First-principles data

Within r²SCAN, an O atom (bonded to 1 In, 2 Ga and 1 Zn at 1.88 to 2.34 Å) in amorphous mixed oxide of indium, gallium and zinc in the atomic proportions 1:2:1 (defect-free, quenched sample 8) (remark: such values missed their lab check; a learned potential made the glass) is found to have a ¹⁷O NMR quadrupolar coupling parameter C_Q of 3.52 MHz and a quadrupolar asymmetry parameter η$_{Q}$ of 0.83.
Within LAK on r2SCAN geometries, an O atom (bonded to 3 In and 1 Zn; 3.11 Å from the defect) at an O vacancy with one H 4.0 Å away (charge -1; as H on metal; the missing O was bonded to 2 In and 2 Zn; the metals nearest to the vacant site are In at 1.3 Å, In at 1.7 Å, In at 2.8 Å, Zn at 3.8 Å and Ga at 3.8 Å) in amorphous mixed oxide of indium, gallium and zinc in the atomic proportions 3:1:2 (remark: such values missed their lab check; a learned potential made the glass; metals trap two of the electrons, and in HSE06 such forms are almost never as stable as charge +1; the sign means little, as η is near 1) is found to have a ¹⁷O NMR quadrupolar coupling parameter C_Q of 1.71 MHz.